Calculated properties

An O atom (bonded to 3 In; to 4 In without the defect; 1.81 Å from the defect) at an O vacancy (charge +2; the missing O was bonded to 3 In; nearest metals In at 1.9 Å, In at 2.0 Å, In at 2.2 Å, In at 3.7 Å and In at 3.9 Å) in amorphous In-Zn oxide (In:Zn = 5:1) was studied in HSE06 on r²SCAN geometries (remark: such values missed their lab check; a learned potential made the glass), where its ¹⁷O quadrupolar coupling constant C_Q equals 5.64 MHz.

An O atom (bonded to 2 In and 2 Zn; 2.90 Å from the defect) at an O vacancy with one H 3.9 Å away (charge -1; as H on metal; the missing O was bonded to 1 In and 3 Zn; the metals nearest to the vacant site are In at 1.7 Å, Zn at 1.8 Å, In at 2.4 Å, In at 2.5 Å and Zn at 3.2 Å) in amorphous InZnO_x (In/Zn = 1/2) was studied in LAK on r²SCAN geometries (remark: such values missed their lab check; a learned potential made the glass; it may ionize in a larger cell; metals trap two of the electrons, and in HSE06 such forms are almost never as stable as charge +1; includes a lasting rearrangement of the glass), where its ¹⁷O quadrupolar coupling constant C_Q equals -2.63 MHz.